First-principles data

* Pb4SnTe5 (space group No. 166), -3% (0001) biaxial strain, out-of-plane dimension fixed: r²SCAN (remark: without LO-TO splitting) highest zone-center phonon frequency 139 cm⁻¹
* ordered Si0.5Ge0.5O2 (space group No. 119): GGA-PBEsol (remark: without LO-TO splitting) highest zone-center phonon frequency 863 cm⁻¹
* TiTaMnNi (space group No. 216), (001) in-plane biaxial strain of -1%: HSE (remark: without LO-TO splitting) highest zone-center phonon frequency 271 cm⁻¹
* Sc2PN (space group P4/mmm), at 4.5 GPa: PET-OMat-S (machine-learned potential) (remark: without LO-TO splitting) highest zone-center phonon frequency 449 cm⁻¹
* Ag3VTe4 (space group P-43m): r²SCAN (remark: without LO-TO splitting) highest zone-center phonon frequency 259 cm⁻¹
* MgScZnGa (space group No. 47): HSE (remark: without LO-TO splitting) highest zone-center phonon frequency 280 cm⁻¹
* ordered In0.6Al0.4P (space group No. 119), (001) in-plane biaxial strain of +2%: r2SCAN+D4 (remark: without LO-TO splitting) highest zone-center phonon frequency 419 cm⁻¹
* GaAl2Bi3 (space group Imm2): r²SCAN (remark: without LO-TO splitting) highest zone-center phonon frequency 284 cm⁻¹
* MgMoN2 (space group P63/mmc), -1% uniaxial strain along [0001]: GGA-PBEsol (remark: without LO-TO splitting) highest zone-center phonon frequency 790 cm⁻¹
* InAsS3 (space group No. 12), cell parameters taken from InSbS3: PET-OMAD-S+D3(BJ) (machine-learned potential) (remark: without LO-TO splitting) highest zone-center phonon frequency 325 cm⁻¹
* Cs2TiBr4Cl2 (space group No. 139): GGA-PBEsol (remark: without LO-TO splitting) highest zone-center phonon frequency 333 cm⁻¹
* ordered Ga0.75Al0.25P0.5As0.5 (space group No. 42), [010], [001] shear strain component = +5.4%: r²SCAN (remark: without LO-TO splitting) highest zone-center phonon frequency 428 cm⁻¹
* Li2NaNbSe4 (space group No. 121): SevenNet-0 (machine-learned potential) (remark: doubtful: the cells may differ in a second way, such as a distortion that only some of them made, so their differences needn't come from the stated change; without LO-TO splitting) highest zone-center phonon frequency 308 cm⁻¹
* yttrium disilicide (space group No. 191): LDA (remark: without LO-TO splitting) highest zone-center phonon frequency 429 cm⁻¹
* Cs2SF4Cl2 (space group No. 87), cell parameters taken from Cs2SeF4Cl2: r²SCAN (remark: without LO-TO splitting) highest zone-center phonon frequency 484 cm⁻¹
* MgIr3 (space group Imm2), at 3 GPa: r²SCAN (remark: without LO-TO splitting) highest zone-center phonon frequency 348 cm⁻¹
* W2CSi (space group No. 44): PET-MAD-S 1.6 (machine-learned potential) (remark: without LO-TO splitting) highest zone-center phonon frequency 538 cm⁻¹
* MnCuZn6 (space group No. 123): HISS (remark: without LO-TO splitting) highest zone-center phonon frequency 212 cm⁻¹
* chalcopyrite-type CuPN2, -3.6% axial strain in the [001] direction: r²SCAN (remark: without LO-TO splitting) highest zone-center phonon frequency 1036 cm⁻¹
* NbSbP2O10 (space group P4mm), -0.8% biaxial strain in the (001) plane: r²SCAN (remark: without LO-TO splitting) highest zone-center phonon frequency 1198 cm⁻¹
* Au3TaSe4 (space group No. 215): r²SCAN (remark: without LO-TO splitting) highest zone-center phonon frequency 236 cm⁻¹
* CsInW2O8 (space group P-3m1): GGA-PBEsol (remark: without LO-TO splitting) highest zone-center phonon frequency 999 cm⁻¹
* PbSi3Ge4 (space group R3m), -1.5% biaxial strain in the (0001) plane: GGA-PBEsol (remark: without LO-TO splitting) highest zone-center phonon frequency 387 cm⁻¹
* cesium auride oxide (space group No. 221): LDA (remark: without LO-TO splitting) highest zone-center phonon frequency 127 cm⁻¹